Fe3Ni2 (Immm); PBEsol; N(E) within ~0.2 eV of E_F 0.919 states/eV per atom; spin polarisation near the Fermi level -38.24 %; maximum local spin moment 2.554 μ_B; vs expt.: Fe0.6Ni0.4 (alloy, Fm-3m): ordered moment 2.44 μB (polycrystal, for Fe, 298 K, disordered, neutron scattering)
ordered Sn₀.₅Si₀.₅, slab model of the (100) surface, ~11 Å thick, outermost Si replaced by In; PBE+rVV10L (remark: doubtful); N(E) within ~0.2 eV of E_F 0.484 states/eV per atom
CuAl4 (Immm); LDA; N(E) within ~0.2 eV of E_F 0.400 states/eV per atom
InB₂P₃ (Imm2); LDA; N(E) within ~0.2 eV of E_F 0.056 states/eV per atom
NiPtGeSi (Pmc2₁); PBEsol; N(E) within ~0.2 eV of E_F 0.239 states/eV per atom
GaMnGe (P4/nmm); PBE; N(E) within ~0.2 eV of E_F 0.594 states/eV per atom; maximum local spin moment 1.907 μ_B; vs expt.: ordered moment 1.66 μB (Cu2Sb type, for Mn, M(I) site)
NiCoSi₄ (P4/mmm); PBE; N(E) within ~0.2 eV of E_F 0.199 states/eV per atom
hexagonal vanadium disilicide; r2SCAN; N(E) within ~0.2 eV of E_F 0.551 states/eV per atom
WNbO4 (Cmmm), (010) surface, 14.1 Å film; optB88-vdW; N(E) within ~0.2 eV of E_F 0.464 states/eV per atom
SnPbGe2 (Pmn21), (100) surface, 8.8 Å film; LDA (remark: doubtful); N(E) within ~0.2 eV of E_F 0.136 states/eV per atom
Heusler SnNi₂Li; PBEsol; N(E) within ~0.2 eV of E_F 0.636 states/eV per atom; average Fermi velocity 5.214 10⁵ m/s
V₂N₃ (P-3m1); PBEsol; N(E) within ~0.2 eV of E_F 0.471 states/eV per atom
zirconium monosilicide, slab model of the (010) surface, ~8 Å thick, outermost Si replaced by Al; PBE; N(E) within ~0.2 eV of E_F 0.838 states/eV per atom
SnNbS₄ (P2/m); r2SCAN+D3(BJ)-ATM; N(E) within ~0.2 eV of E_F 0.443 states/eV per atom
WGeSi (Cmcm), (010) surface plane, t_film = 4.0 Å; PBE (remark: doubtful); N(E) within ~0.2 eV of E_F 0.411 states/eV per atom
NbTi₂ZrN₄ (R3m), (11-20) surface plane, t_film = 7.7 Å; r2SCAN; N(E) within ~0.2 eV of E_F 0.468 states/eV per atom
C54 titanium disilicide (Fddd), (001) surface plane, t_film = 17.0 Å; PBEsol; N(E) within ~0.2 eV of E_F 0.478 states/eV per atom
CdCo₂Si (P4/mmm), (110) surface plane, t_film = 5.9 Å; PBE; N(E) within ~0.2 eV of E_F 1.209 states/eV per atom
PdPtSi₂ (Pmc2₁), (010) surface plane, t_film = 18.2 Å; PBE; N(E) within ~0.2 eV of E_F 0.426 states/eV per atom
Ni₃CoSi₄, slab model of the (100) surface, about 8 Å thick, orientation given in the ordered crystal's axes, with tin in place of the outermost silicon; RPBE; N(E) within ~0.2 eV of E_F 0.402 states/eV per atom
AlB2-type hafnium diboride (P6/mmm); r2SCAN+rVV10; N(E) within ~0.2 eV of E_F 0.096 states/eV per atom
Nb2CN (R-3m), (11-20) surface, 6.3 Å film; PBE; N(E) within ~0.2 eV of E_F 0.571 states/eV per atom
AgTi₂ (I4/mmm), (001) surface plane, t_film = 12.1 Å; WC; N(E) within ~0.2 eV of E_F 1.628 states/eV per atom
CuCo (C2/m); PBE; N(E) within ~0.2 eV of E_F 0.979 states/eV per atom; average Fermi velocity 2.619 10⁵ m/s; spin polarisation near the Fermi level -65.33 %; maximum local spin moment 1.596 μ_B
TaVC2 (P4/mmm), (110) surface, 10.9 Å film; r2SCAN; N(E) within ~0.2 eV of E_F 0.518 states/eV per atom
dhcp cobalt (P6₃/mmc), (0001) surface plane, t_film = 13.9 Å; WC; N(E) within ~0.2 eV of E_F 0.870 states/eV per atom; spin polarisation near the Fermi level -62.46 %; maximum local spin moment 1.719 μ_B
Co₃PtPd₂O₆ (C2/m), (100) surface plane, t_film = 9.8 Å; PBE; N(E) within ~0.2 eV of E_F 0.521 states/eV per atom
dhcp copper, (0001) surface plane, t_film = 6.3 Å; PBE (remark: doubtful); N(E) within ~0.2 eV of E_F 0.357 states/eV per atom
CuSc₂GeN₄ (P-6m2); PBE; N(E) within ~0.2 eV of E_F 0.439 states/eV per atom
nickel disilicide (Fm-3m); r2SCAN; N(E) within ~0.2 eV of E_F 0.271 states/eV per atom; average Fermi velocity 6.652 10⁵ m/s
MgNSe₃ (R-3), two-dimensional structure, 2 ML; rev-vdW-DF2; N(E) within ~0.2 eV of E_F 0.193 states/eV per atom
PbZnCu₂S₄ (I-4), (100) surface plane, t_film = 11.1 Å; PBE; N(E) within ~0.2 eV of E_F 0.514 states/eV per atom